Computed values

crystal; symmetry; case; theory; ground-state Bader charge of Se [e]; Se Bader charge variation ΔQ with respect to the perfect lattice [e]
zinc-blende ZnSe; F-43m; Au on Zn's site, charge -1, atom: Se with 3 Zn at 2.41 Å and 1 Au at 2.58 Å, 2.6 Å from the defect; r2SCAN; -0.69; 0.11